Calculated properties

compound; symmetry; system; method; result; measured
SrPdIn; C2/m; -; HISS; density of electronic states g(E) within roughly 0.2 eV on either side of the Fermi level 0.483 states/eV per atom; -
Rh2O3(II)-type In2O3; -; +3% biaxial strain in the (010) plane; PBE0-1/3; calculated bandgap 3.79 eV; unstrained In2O3 (bixbyite, Ia-3): band gap = 2.9 eV